Simulation summary

We ran rev-vdW-DF2 on Cu in place of one Si atom 0.7 Å below the Si/Ti-terminated TiSi(210) surface (axes b < c < a) and found that its height of Cu above the clean surface's top atoms is -0.82 Å, its displacement of Cu from the lattice site is 0.16 Å, its distance from Cu to the nearest Si is 2.36 Å, its distance from Cu to the nearest Ti is 2.53 Å, its Bader charge of Cu is -1.02 e and its largest displacement of a host atom is 0.05 Å. When a single substitutional Cu impurity in the surface plane of Ru(10-11) is calculated with rev-vdW-DF2, the height of Cu above the clean surface's top atoms is 0.07 Å, the displacement of Cu from the lattice site is 0.10 Å, the distance from Cu to the nearest Ru is 2.65 Å, the Bader charge of Cu is 0.02 e and the largest displacement of a host atom is 0.04 Å.